Computed values

HSE06 predicts that the (10-10) surface plane of CoIn8 (P-62m, #189) (6.7 Å film) has a work function of 4.31 eV.
LDA gives the (101) surface plane of LaNi4Si2 (I4/mcm, #140) (7.7 Å film) a work function of 3.77 eV.
HISS predicts that the (101) surface plane of Ti2Ag (I4/mmm, #139) (8.4 Å film) has a work function of 3.36 eV.
HSE06 gives the (10-10) surface plane of BaRh2In (R-3m, #166) (6.7 Å film) a work function of 3.06 eV.
PBEsol predicts that the (100) surface plane of Rh2O3(II) (3.6 Å film) has a work function of 4.61 eV.
N12 gives the (100) surface plane of Ti6RuFe (I4/mmm, #139) (10.6 Å film) a work function of 3.82 eV.
PBEsol gives the (11-20) surface plane of BaPdP (P63/mmc, #194) (6.2 Å film) a work function of 3.03 eV.
HSEsol gives a slab cut parallel to the (110) plane of Mg3RhCu2 (about 9 Å thick, with In for the outermost Mg) a work function of 4.53 eV.
HSE06 predicts that the (001) surface plane of ordered Ta0.25Nb0.75O2 (Immm, #71) (3.5 Å film) has a work function of 5.59 eV.
PBEsol predicts that the (10-10) surface plane of CsMo3Te3 (P63/m, #176) (8.7 Å film) (remark: doubtful) has a work function of 2.86 eV.
PBEsol predicts that the (110) surface plane of MgPt4Pd4 (I4/mmm, #139) (11.8 Å film) has a work function of 5.51 eV.
r²SCAN gives the (110) surface plane of PdAu2Sn2Sb2 (C2/m, #12) (7.9 Å film) a work function of 4.50 eV.
HSE06 gives a slab cut parallel to the (11-20) plane of SrCu3 (about 10 Å thick) a work function of 3.17 eV.
r²SCAN gives the (100) surface of Ni4ZnAl (C2/m) (15.3 Å film) a work function of 4.39 eV.
HSE06 predicts that the (110) surface plane of CoPtNi3 (I4mm, #107) (3.6 Å film) has a work function of 4.83 eV.
mBEEF predicts that the (001) surface plane of CaZrP (P4/nmm, #129) (7.7 Å film) (remark: doubtful) has a work function of 2.01 eV.
SG4 predicts that the (10-10) surface of Y3PtGa3Sn2 (P-62m) (6.3 Å film) (remark: doubtful) has a work function of 3.36 eV.
PBEsol gives the (010) surface of Rh2Pd13 (P-1) (11.6 Å film) a work function of 5.07 eV.
HSE06 gives the (11-20) surface plane of La2Y3 (R-3m, #166) (3.6 Å film) (remark: doubtful: the cells may differ in a second way, such as a distortion that only some of them made, so their differences needn't come from the stated change) a work function of 2.68 eV.
r²SCAN gives the (110) surface plane of RhCoZnSn (F-43m, #216) (8.6 Å film) (remark: doubtful) a work function of 4.55 eV.
r2SCAN+SOC gives the (001) surface plane of SrMg2Rh (Cmcm, #63) (4.0 Å film) a work function of 3.37 eV.
BEEF-vdW predicts that the (100) surface plane of MgIn2Ga2 (P4/mbm, #127) (3.6 Å film) has a work function of 3.93 eV.
vdW-DF3-opt2 predicts that the (11-20) surface plane of Ba3SnN (P63/mmc, #194) (11.3 Å film) has a work function of 2.62 eV.
PBEsol gives the (010) surface plane of Fe3B4 (Immm, #71) (5.9 Å film) a work function of 5.45 eV.
WC predicts that the (110) surface plane of Ru2Co2NiSi10 (C2/m, #12) (9.1 Å film) has a work function of 4.75 eV.
HISS predicts that the (100) surface of BaLaAu4 (I-4m2) (4.2 Å film) has a work function of 3.30 eV.
HSE06 gives the (001) surface plane of PtAu5Cu6 (Immm, #71) (11.8 Å film) a work function of 4.63 eV.
PBEsol predicts that the (11-20) surface plane of AgMnSe2 (R3m, #160) (3.7 Å film) (remark: not the ground state) has a work function of 4.72 eV.
LDA gives the (100) surface plane of UAsTe (P4/nmm, #129) (6.1 Å film) a work function of 3.95 eV.
r²SCAN gives the (10-10) surface plane of Fe3Co2Pt (P-3m1, #164) (10.5 Å film) a work function of 4.11 eV.
vdW-DF-cx gives the (110) surface plane of MgPtAs (F-43m, #216) (8.6 Å film) a work function of 4.26 eV.
HSE06 predicts that the (110) surface plane of Y3NbRu4 (P4/mmm, #123) (9.3 Å film) has a work function of 3.70 eV.